{"compound": "SrCu2TiS4", "space_group": "I222", "method": "HSE06", "theoretical minimum direct band gap [eV]": 1.29, "theoretical energy gap including spin-orbit interaction [eV]": 1.29}
{"compound": "NpThK2O6", "space_group": "Fm-3m, No. 225", "method": "HSE06", "theoretical minimum direct band gap [eV]": 3.90}